Compound  Space group  System  Functional  Remark  Result
Ir6Zn3Al2Ga  Immm  +3.6% shear strain between [001] and [010]  SevenNet-l3i5 (machine-learned potential)  -  softest optical mode frequency at q = 0 (negative if unstable) 78.37 cm⁻¹
gallium aluminum bismuth arsenide (Ga3AlBi3As)  Pm, No. 6  -  HSE  -  softest optical mode frequency at q = 0 (negative if unstable) 30.68 cm⁻¹
AlCoIrNi  Pmmm  -  SevenNet-0 (machine-learned potential)  doubtful: it relaxed to a cell whose proportions differ from the given one's by over 8%  softest optical mode frequency at q = 0 (negative if unstable) 102.5 cm⁻¹
CaAg2In  Fm-3m  at 6 GPa  GGA-PBEsol  -  softest optical mode frequency at q = 0 (negative if unstable) 88.46 cm⁻¹
NbNi2Si2  I4/mmm  -  AM05  -  softest optical mode frequency at q = 0 (negative if unstable) 166.3 cm⁻¹
tin lead selenide (Sn2Pb3Se6)  C2, No. 5  -  PET-MAD-S 1.6 (machine-learned potential)  -  softest optical mode frequency at q = 0 (negative if unstable) 21.31 cm⁻¹
magnesium zinc oxide (Mg2ZnO3)  P-6m2, No. 187  +1% biaxial strain in the (0001) plane  GGA-PBEsol  -  softest optical mode frequency at q = 0 (negative if unstable) 105.1 cm⁻¹; average lattice thermal conductivity at 300 K 24.33 W/mK; lattice thermal conductivity perpendicular to the c axis at 300 K 22.36 W/mK; lattice thermal conductivity κ_L along c at 300 K 28.26 W/mK; average κ_L at 300 K (isotopically pure) 25.03 W/mK
tantalum niobium carbide (TaNb2C3)  P4/nmm, No. 129  -  GGA-PBEsol  -  softest optical mode frequency at q = 0 (negative if unstable) 95.58 cm⁻¹; ab-plane electron-phonon resistivity at 300 K 15.16 μΩ-cm; c-axis resistivity due to electron-phonon scattering at 300 K 31.67 μΩ-cm; electron-phonon coupling parameter 0.650; mean free path l_e of conduction electrons at 300 K 5.158 nm
CsFeF6  R-3m  -  r²SCAN  -  softest optical mode frequency at q = 0 (negative if unstable) -37.58 cm⁻¹
CoGe2  Pnnm  -  r²SCAN  -  softest optical mode frequency at q = 0 (negative if unstable) 66.35 cm⁻¹
ordered Sn0.5Ge0.5  P3m1, No. 156  -  GFN1-xTB (tight binding)  -  softest optical mode frequency at q = 0 (negative if unstable) 22.07 cm⁻¹
zinc nickel oxide (Zn5NiO6)  C2/m, No. 12  +1.5% shear strain between [100] and [010]  PET-OMat-S (machine-learned potential)  -  softest optical mode frequency at q = 0 (negative if unstable) 123.0 cm⁻¹
Ta2W2Mo intermetallic  I4mm, No. 107  +1% uniaxial strain along [100]  r²SCAN  -  softest optical mode frequency at q = 0 (negative if unstable) 93.89 cm⁻¹
ordered In0.75Al0.25As  P3m1, No. 156  +0.75% biaxial strain in the (0001) plane  PET-OMAD-S (machine-learned potential)  -  softest optical mode frequency at q = 0 (negative if unstable) 35.44 cm⁻¹
PtNiCoAl3  P4mm  -  GGA-PBEsol  -  softest optical mode frequency at q = 0 (negative if unstable) 82.67 cm⁻¹
Sn2Ge3S2Se3  R3m  -1.5% uniaxial strain along [0001]  GGA-PBEsol  doubtful: it relaxed to a cell whose proportions differ from the given one's by over 8%  softest optical mode frequency at q = 0 (negative if unstable) -38.57 cm⁻¹